Computed values

At the PBEsol level, Rh4SmLaSi4 (Cmmm) ((010) biaxial strain, ε = +0.5%) shows a maximum first-shell bond length around rhodium of 2.398 Å and a strain perpendicular to the (010) plane of -0.424 %.
According to PBEsol, CoRh2 (C2/m) (uniaxially strained by -1.5% along [010]) has a maximum first-shell bond length around rhodium of 2.692 Å and an average lateral strain of 0.423 %.
According to r2SCAN, Al5Ni2RhCo2 (Amm2) ((010) biaxial strain, ε = -0.5%) has a maximum first-shell bond length around rhodium of 2.900 Å and a strain perpendicular to the (010) plane of 0.295 %.
According to r2SCAN, Ca2RhZnO6 (C2/m) (at 2.5 GPa) has a maximum first-shell bond length around rhodium of 1.921 Å and a relative volume variation of -1.614 %.
According to r2SCAN, SnIn7Pt4Rh2 (Pm) (uniaxially strained by +1.6% along [100]) has a maximum first-shell bond length around rhodium of 2.773 Å and an average lateral strain of -0.691 %.